1. monoclinic BiTeSe₃ in P2₁/m: LAK N(E) within ~0.2 eV of EF 0.332 states/eV per atom
2. monoclinic Zr₂HfSTe₅ in Cm, (001) in-plane biaxial strain of +0.5%: DFT-LDA N(E) within ~0.2 eV of EF 0.243 states/eV per atom
3. tetragonal CaSb₂O₆ in P4/mmm: DFT-LDA N(E) within ~0.2 eV of EF 0.157 states/eV per atom
4. orthorhombic InWO₄ in Cmmm, -2% uniaxial strain parallel to [010]: GGA-PBEsol N(E) within ~0.2 eV of EF 0.214 states/eV per atom, energy relative to the unstrained structure 4.334 meV/atom, uniaxial normal stress (compression negative) -5.543 GPa
5. Ti4IrNi3 in R-3m, +0.8% biaxial strain in the (0001) plane: GGA-PBEsol N(E) within ~0.2 eV of EF 1.248 states/eV per atom, energy relative to the unstrained structure 1.463 meV/atom, mean in-plane stress σ∥ (positive = tensile) 2.083 GPa
6. tetragonal Al₃Cu₃PtCo in P4mm: r²SCAN N(E) within ~0.2 eV of EF 0.249 states/eV per atom, spin polarization near EF 15.51 %, Hill-averaged shear modulus GH 64.87 GPa, VRH Young's modulus 172.1 GPa, stiffness matrix element C11 195.4 GPa, stiffness matrix element C12 147.7 GPa
7. hexagonal Au₃Pt₂Y₃ in P6̄2m: DFT-LDA N(E) within ~0.2 eV of EF 0.649 states/eV per atom
8. orthorhombic GaZnY in Imm2: N12 N(E) within ~0.2 eV of EF 0.591 states/eV per atom
9. Pt5NiPdSi2 in I-4m2: HSE N(E) within ~0.2 eV of EF 0.401 states/eV per atom
10. YScAu2Si2 in P3m1: GGA-PBEsol N(E) within ~0.2 eV of EF 0.394 states/eV per atom
11. hexagonal Pd₆SiC₂ in P6̄, in the Ti₆SiC₂ lattice: HSE N(E) within ~0.2 eV of EF 0.194 states/eV per atom
12. cubic InLu₃C in Pm3̄m: GGA-PBEsol N(E) within ~0.2 eV of EF 0.138 states/eV per atom
13. hexagonal Ni₅Sn in P6̄2m: PBEsol+SOC N(E) within ~0.2 eV of EF 1.395 states/eV per atom, largest local magnetic moment (spin contribution) 0.043 μ_B
14. tetragonal InCa₂ in I4/mmm: r2SCAN+rVV10 (remark: doubtful) N(E) within ~0.2 eV of EF 0.610 states/eV per atom
15. cubic MoK₃Se₄ in I4̄3m, in the K₃MoS₄ lattice: v2-sregTM N(E) within ~0.2 eV of EF 0.428 states/eV per atom, spin polarization near EF 97.29 %, largest local magnetic moment (spin contribution) 0.787 μ_B
16. tetragonal ZnPd₆Ta in P4/mmm, at 12 GPa: DFT-LDA (remark: doubtful) N(E) within ~0.2 eV of EF 0.415 states/eV per atom
17. tetragonal MnLaSb₂ in P4/nmm, in the YMnSb₂ lattice: HSE N(E) within ~0.2 eV of EF 0.454 states/eV per atom, spin polarization near EF 14.17 %, largest local magnetic moment (spin contribution) 4.005 μ_B
18. hexagonal In₃Pd₂Y₃ in P6̄2m, (0001) in-plane biaxial strain of -1.6%: optB86b-vdW N(E) within ~0.2 eV of EF 0.666 states/eV per atom
19. Ru: HSE N(E) within ~0.2 eV of EF 0.577 states/eV per atom, Fermi-surface average of vF 9.344 10⁵ m/s
20. cubic GaPtIrFe in F4̄3m: PBEsol+SOC N(E) within ~0.2 eV of EF 1.065 states/eV per atom, largest local magnetic moment (spin contribution) 2.973 μ_B, largest orbital moment magnitude on any atom 0.049 μ_B
21. SrCaInN in Cmcm: SOGGA N(E) within ~0.2 eV of EF 0.316 states/eV per atom
22. FeB-type MnB in Pnma, ε_biax = +1.5% in the (010) plane, all other strains zero: GGA-PBEsol N(E) within ~0.2 eV of EF 0.562 states/eV per atom, spin polarization near EF 34.42 %, largest local magnetic moment (spin contribution) 1.869 μ_B, energy relative to the unstrained structure 5.953 meV/atom, mean in-plane stress σ∥ (positive = tensile) 8.954 GPa
23. orthorhombic PbSe in Amm2, in the PbS lattice: r2SCAN-L N(E) within ~0.2 eV of EF 0.027 states/eV per atom
24. rhombohedral V₂Se₃ in R3̄c: GGA-PBEsol (remark: not the ground state; doubtful) N(E) within ~0.2 eV of EF 0.772 states/eV per atom